First-principles data

DFT (r2SCAN) gives scandium and niobium co-doped tetragonal-phase HfO2 (P42/nmc), at 12.5% and 12.5% of cation sites, respectively (stress-free, Hf24Sc4Nb4O64 SQS supercell, one configuration) (remark: not checked against measurements; the tetragonal cell is distorted, and is tetragonal only on average) an average ion-clamped dielectric constant ε∞ of 4.88.

DFT (r2SCAN) gives an O atom (bonded to 1 In, 2 Ga and 1 Zn at 1.88 to 2.35 Å) in amorphous mixed oxide of indium, gallium and zinc in the atomic proportions 3:1:2 (non-defective cell, melt-quench realization 4) (remark: such values missed their lab check; a learned potential made the glass) a ¹⁷O quadrupole coupling C_Q (eQV_zz/h) of 2.47 MHz and an EFG tensor asymmetry of 0.84.

LAK on r2SCAN geometries gives a Ga atom (with a share of the trapped electrons; neighbours O at 1.85, 1.86 and 1.93 Å; nearest metal Zn at 2.55 Å; 3.03 Å from the defect) at interstitial H (charge -1; as a hydroxyl; nearest metals Zn at 2.5 Å, Zn at 2.5 Å, Ga at 2.7 Å, In at 2.9 Å and Ga at 3.0 Å) in amorphous InGaZnO4 (remark: such values missed their lab check; a learned potential made the glass; it may ionize in a larger cell; metals trap two of the electrons, and in HSE06 such forms are almost never as stable as charge +1) a ⁷¹Ga quadrupole coupling C_Q (eQV_zz/h) of 14.6 MHz and an EFG tensor asymmetry of 0.63.

hybrid DFT (HSE06) gives Cr on B's site in h-BN in P63/mmc (remark: less sure for a partly filled d or f shell; the host's gap may be too narrow; this method missed its lab check) a charge-state transition level (0/+) referenced to the VBM of 1.88 eV, a charge-state transition level (0/+) under the CBM of 3.63 eV, a charge-state transition level (-/0) referenced to the VBM of 4.33 eV and a charge-state transition level (-/0) under the CBM of 1.18 eV.

PBEsol ΔSCF on r2SCAN+rVV10 geometries predicts that an N atom (bonded to 3 C, and to Ru of the surface; one of 2 alike) of intact adsorbed 1,3-dimethylimidazol-2-ylidene on pristine ruthenium (0001) substrate (at a coverage of 0.99/nm²) (remark: its lab check passed, but had no case like this) has a N 1s BE (vs. EF, one-point calibration to experiment) of 400.36 eV.

B3LYP-D4/C-PCM with no outer waters gives [MoOF3(OH)(H2O)](aq) (S = 0 state in a distorted octahedral environment) a highest vibrational wavenumber in the harmonic approximation of 3819 cm-1.

r2SCAN+rVV10//rev-vdW-DF2 gives the reaction Ni(C2H4)Cl* → NiCl* + C2H4* on Al/Ni-terminated NiAl(110) (remark: the same calculation in rev-vdW-DF2 missed its lab check; only an estimate, as no saddle converged) a forward barrier Ea,fwd, referenced to the adsorbed reactant of 1.08 eV.

rev-vdW-DF2 with HSE06 band edges gives the C_{i} defect in ordered Hf0.5Zr0.5O2 in P-1 (ordered alloy, elemental reference states for all atomic chemical potentials) (remark: a lower state may be missing; not checked against measurements) a defect formation energy at mid-gap of 4.10 eV and a most stable charge state with the Fermi level at midgap of 2 e.

hybrid DFT (HSE06) gives B on Zn's site in wurtzite ZnO in P63mc (with the pure elements as reservoirs) (remark: not checked against measurements) a defect formation energy at mid-gap of -2.12 eV, a most stable charge state with the Fermi level at midgap of 1 e and a defect formation energy of the +1 charge state for EF at the valence band edge of -3.40 eV.

ωB97M-V//ωB97X-D3(BJ) predicts that the reaction GeCl2I2⁺(g) → GeCl2I⁺(g) + I(g) (remark: not checked against measurements) has a dissociation energy D_0 of 0.90 eV.

DD-PBE0 on HSE06 geometries gives a nearest-neighbor Cr_{i}–B_{Si} pair in elemental silicon-I (charge +1, spin 2, about Cs symmetry, nucleus: B with 4 Si at 2.09 to 2.19 Å and 1 Cr at 2.23 Å, part of the defect, 2.23 Å from the atom with the most spin) an isotropic ¹¹B hyperfine coupling constant of -7.40 MHz, a b(¹¹B) (A∥ = a + 2b) of -1.39 MHz, a CQ(¹¹B) of -0.86 MHz and a local spin population from Voronoi analysis of 0.020 electrons.

DFT (LDA) gives GaN:Li,Nb (8.33 and 8.33 cat%, respectively), layered hexagonal structure with the layers fixed flat (stress-free, Ga40Li4Nb4N48 SQS supercell, one configuration) (remark: not checked against measurements) an a of 3.307 Å and a c-axis length of 4.630 Å.

r2SCAN-D4/SMD//B3LYP-D4 predicts that F⁻-induced Ge–Si bond scission in the SiGe model cluster GeH(GeH3)2-SiH3 in water (extra explicit H2O: 3, etchant: 1 mol/L, pathway: direct, no adduct) (remark: this method missed its lab check; ωB97M-V's barriers for Ge and SiGe are far above those from measured etch rates) has a ΔG‡ at 25 °C (maximum rise in G from the reactants or any prior minimum) of 180.3 kJ/mol and a log10 of the pseudo-first-order Eyring rate constant per bond in s⁻¹ at 25 °C and 1 mol/L etchant of -18.8.

rev-vdW-DF2 on r2SCAN+rVV10 geometries gives one He atom in a-Nb2O5 (remark: not checked against measurements; a learned potential made the glass) an E(host + gas) − E(host) − E(free gas) at the most stable site (median of 5 cells) of -0.03 eV.

HSE06 on r2SCAN geometries predicts that an O atom (bonded to 2 In and 2 Zn; 3.13 Å from the defect) at an O vacancy holding two H (charge 0; as two H on metals; the missing O was bonded to 2 In and 2 Zn; nearest metals Zn at 2.0 Å, In at 2.1 Å, In at 2.2 Å, Zn at 2.5 Å and Zn at 3.4 Å) in amorphous mixed oxide of indium, gallium and zinc in the atomic proportions 2:1:1 (remark: such values missed their lab check; a learned potential made the glass; the sign means little, as η is near 1) has a ¹⁷O quadrupole coupling C_Q (eQV_zz/h) of -2.18 MHz.

DFT (r2SCAN) gives interstitial O near the interface of amorphous Al2O3 on amorphous InGaZnO4 (2.3 Å into the amorphous InGaZnO4 from interface 1, bonded to 2 O at charge +2, bonded to 2 Ga + 1 Zn at charge -2) (remark: one site in one model; the defect moves or rebonds away from this site; not converged with the cell's size; the same calculation in HSE06 missed its lab check) a Hubbard U of the defect level, U_eff, with q = 0 as the middle charge state of 0.86 eV.

DFT (r2SCAN) gives a nearest-neighbor C_{O}–Al_{Si} pair in quartz (silicon(IV) oxide) in P3_221 (charge state +1) a Bader effective charge of an individual Si atom at a distance of 4.0 Å from the defect center of 3.22 e and a Bader effective charge of an individual O atom at a distance of 4.4 Å from the defect center of -1.60 e.

LAK + Landauer transport gives the C54 TiSi2(001) / 7 atomic planes of Ta-terminated rock-salt TaN(111) / C54 TiSi2(001) junction (layer sequence from the bottom, lattice-matched with 3:7:3 surface cells, maximum strain of 0.4%, close-packed rows rotated 18° and 18°, each relative to the crystal below, lattice parameters a < b < c) (remark: the same calculation in r2SCAN missed its lab check on sharp joins of pure metals; an idealized interface; a lower structure may exist) a specific resistance of 3.99 fΩ m², a ⟨R⟩, average electron reflection probability of 68.4 % and a ballistic Landauer conductance per unit area of 0.1717 ×10¹⁵ S/m².

transition-state theory on optB88-vdW//r2SCAN+rVV10 predicts that MoO2Cl2 adsorbed on a full inhibitor layer of benzoic acid (bound by PhCOOH + NH2* → C7H5O2* + NH3; 4.3 per nm²) on amorphous Si3N4 film surface with NH2 and NH site densities of 4.3 and 4.3 nm⁻², respectively (simulation cell cross-section 1.16 nm²) (remark: not checked against measurements; one patch of a glass that a learned potential made; the slab has a lower form; with estimated vibrations) has a lg(k_des/s⁻¹), molecular desorption, T = 250 °C of 12.9.

a collision-limit estimate on ωB97M-V//PBE0-D3(BJ) gives the gas-phase reaction YCp2(NEt2) → YCp2 + NEt2 (remark: not checked against measurements) a log10 of the upper-bound first-order rate constant (s⁻¹) in the high-pressure limit at 200 °C of -19.1, a log10 of the upper-bound first-order rate constant (s⁻¹) in the high-pressure limit at 300 °C of -12.3 and a log10 of the upper-bound first-order rate constant (s⁻¹) in the high-pressure limit at 400 °C of -7.5.

r2SCAN+rVV10 predicts that the reaction Zn(PMe3)* + 2 F* → Zn vacancy + ZnF2(PMe3)(g) at a top Zn atom (originally bonded to 5 F) on ZnF2(110) (1.65 nm^2 surface supercell) (remark: not checked against measurements) has an E_des of the etch product of 4.89 eV.

LAK ΔSCF on r2SCAN geometries predicts that an O atom (of a hydroxyl; neighbours Zn at 1.95 Å (which has 4 O), In at 2.23 Å (5 O); H at 0.996 Å; 1.0 Å from the defect) at interstitial H (charge -1; as a hydroxyl; nearest metals Zn at 2.4 Å, Zn at 2.5 Å, In at 2.6 Å, Zn at 2.7 Å and In at 2.9 Å) in a-In-Zn-O (cation ratio In:Zn = 1:5) (remark: a learned potential made the glass; it may ionize in a larger cell; metals trap two of the electrons, and in HSE06 such forms are almost never as stable as charge +1; without the cell's charged background, about 0.2 eV higher per unit of positive charge) has a XPS chemical shift ΔEb of the O 1s level relative to its mean in the defect-free film of 0.23 eV.

r2SCAN+rVV10 gives one CO2 molecule in amorphous hydrogenated silicon carbonitride (a-SiCN:H) containing 21 at.% hydrogen (Si46N32C26H28 model) (at the saddle point in the ring of 10 Si, 6 C and 4 N atoms forming one cell's bottleneck, centered 1.66 Å from the closest atom of the undeformed glass, with a closest contact of 2.18 Å between O and H) (remark: the glass is a bond-switching model; for the intact gas, which may also react with the glass) a harmonic vibrational frequency of the guest's 7th highest mode with the glass atoms frozen of 80 cm-1 and a harmonic vibrational frequency of the guest's 8th highest mode with the glass atoms frozen of 80 cm-1.

r2SCAN+rVV10 gives Si-doped polar orthorhombic ZrO2 (Pca2₁) with Si on 3.12% of cation sites (stress-free, Zr31SiO64 SQS supercell, one configuration) a Z*(Si), mean of 4.39 e, a Z*(Zr), mean of 5.37 e and a Z*(O), mean of -2.67 e.

one-shot HSE06 on r2SCAN+rVV10 orbitals and geometries gives a freestanding (111)-oriented ZrO2 thin film 10 cation layers thick, cut from the ferroelectric orthorhombic Pca2_1 phase (P ∥ c, OH⁻(ads) on the P+ face and H⁺(ads) on the P− face, 1 of each per 46 Å² cell) (remark: not checked against measurements; sensitive to the arrangement of H; the k-mesh can miss a band edge) an ionization energy (IE) of the surface toward which the polarization points of 7.29 eV, an ionisation potential at the negatively polarised face of 6.66 eV, an electron affinity E_vac − EC on the side with positive bound polarization charge of 2.17 eV, an electron affinity E_vac − EC on the side with negative bound polarization charge of 1.55 eV and a computed band gap (counting any surface states) of 5.12 eV.

LAK on r2SCAN geometries gives an O atom (bonded to 3 In and 1 Ga at 1.93 to 2.43 Å) in a-In-Ga-O (cation ratio In:Ga = 1:1) (non-defective cell, melt-quench realization 2) (remark: such values missed their lab check; a learned potential made the glass) a ¹⁷O quadrupole coupling C_Q (eQV_zz/h) of -4.01 MHz.

PBEsol on r2SCAN+rVV10 geometries gives perovskite BaTiO3 with 1 Ba substituting for Ti and 1 O vacancy per 8 formula units (lowest-energy configuration found, zero stress, space group Cm, pseudocubic axes with a ≤ b ≤ c) (remark: not checked against measurements) a mean Born effective charge Z*aa of O of -2.65 e, an average Z*bb(O) of -2.65 e and a ⟨Z*cc⟩ of O of -2.41 e.

DFT (r2SCAN) predicts that lithium diffusion by exchange with a vacancy in tungsten silicide in I4/mmm (Si-site substitutional–vacancy pair, vacancy also on the Si site) (remark: not checked against measurements; may not be converged with the cell's size) has a solute–vacancy binding enthalpy at 0 K (positive when the pair is bound) of -0.59 eV.

r2SCAN+rVV10 predicts that a single adatom of Mo on W(110) with one quarter of its top-layer sites taken by Cu (remark: not checked against measurements; the added element's arrangement is assumed) has a lowest hopping diffusion barrier of 0.968 eV and an exchange diffusion barrier with a surface atom of 1.115 eV.

r2SCAN+SOC predicts that BeRh in Pm-3m (remark: not checked against measurements) has an e-ph coupling constant of 0.401, an electron–phonon transport coupling parameter of 0.547 and a logarithmic average phonon frequency ω_log of 22.4 meV.

DD-PBE0 on HSE06 geometries gives the V_{Si} defect in sinoite (disilicon dinitride oxide) (charge -1, spin 1/2, about C1 symmetry, nucleus: Si with 1 O at 1.63 Å and 3 N at 1.72 to 1.73 Å, 3.7 Å from the atom with the most spin) (remark: this charge is never the stable one; the isotropic part lacks core polarization) an A_iso(²⁹Si) of 1.55 MHz and a silicon-29 dipolar hyperfine coupling constant (A∥ − A_iso)/2 of 0.23 MHz.

rev-vdW-DF2 gives the reaction Ir(acac)(CO)2(g) + Al(CH3)3(g) → IrAl(s) + CH3C(O)CHCCH2(g) + 2/3 CH3CCH(g) + 3 CO(g) + 11/3 H2(g) (acac: acetylacetonate) (remark: this method missed its lab check, putting depositions too far uphill) a ZPE-uncorrected reaction energy (electronic energies only) of 5.15 eV, a ΔG at 200 °C with each gas at 1 bar of 0.30 eV, a ΔG at 300 °C with each gas at 1 bar of -0.52 eV and a ΔG at 400 °C with each gas at 1 bar of -1.34 eV.